DFT results

## GeSiAsP (P3m1, #156)
r²SCAN+rVV10 results
avg. on-site spring constant k of Ge: 221 N/m
avg. on-site spring constant k of Si: 213 N/m
avg. on-site spring constant k of As: 176 N/m
avg. on-site spring constant k of P: 168 N/m

## InIrLi$_2$ (F$\bar{4}$3m, #216)
PBEsol + spin-orbit coupling results
superconducting critical temperature T$_c$ at μ* = 0.10: 0.00 K
superconducting critical temperature T$_c$ at μ* = 0.16: 0.00 K

## Ruddlesden-Popper Al$_2$La$_2$SrO$_7$ (I4/mmm, #139), evaluated at temperature T = 300 K
DFT-r2SCAN results
a-axis κ$_{ph}$ within one 100 nm crystallite: 6.7 W m⁻¹ K⁻¹
phonon thermal conductivity in the b direction inside one 100 nm grain: 6.7 W m⁻¹ K⁻¹
phonon thermal conductivity in the c direction inside one 100 nm grain: 4.7 W m⁻¹ K⁻¹

## LiTa3O8 (P21/c), electrons
r²SCAN + spin-orbit coupling results
S at carrier concentration 1e+18 cm⁻³ and T = 600 K: -750 uV/K
S at carrier concentration 1e+19 cm⁻³ and T = 600 K: -552 uV/K
S at carrier concentration 1e+20 cm⁻³ and T = 600 K: -354 uV/K
S at carrier concentration 1e+21 cm⁻³ and T = 600 K: -163 uV/K